Simulation summary

According to PBEsol, GdKTe2 [R-3m, #166] (under uniaxial strain of +1.5% in the [1-100] direction) has a net spin moment of 1.75 Bohr magnetons per atom.

According to PBEsol, Mn3LaO4 [Pm-3n, #223] has a net spin moment of 1.18 Bohr magnetons per atom.

According to PBEsol, Mn2AlB2 MAB phase [Cmmm] (+2% uniaxial strain along [001]) has a net spin moment of 0.17 Bohr magnetons per atom.

At the r2SCAN level, MnLaGe [Pmmn, #59] (↑↑↓↓ spin order) shows a net spin moment of 0.00 Bohr magnetons per atom.

In the lab, unstrained MnGdSi (PbFCl type, P4/nmm) shows a saturation moment per atom of 1.7 μB (77 K, magnetisation). According to TM, MnGdSi [P4/nmm, #129] (+1% equibiaxial strain in (100)) (remark: doubtful) has a net spin moment of 1.79 Bohr magnetons per atom.

At the r2SCAN+rVV10 level, IrCo5Ti6 [Immm, #71] shows a net spin moment of 0.45 Bohr magnetons per atom.

At the PBEsol level, SrCo2O3 [Cmmm] (+3.38% shear strain between [001] and [010]) (remark: doubtful) shows a net spin moment of 0.45 Bohr magnetons per atom.

According to PBEsol, Fe2Ba2OSe2Br2 [I4/mmm, #139] has a net spin moment of 0.86 Bohr magnetons per atom.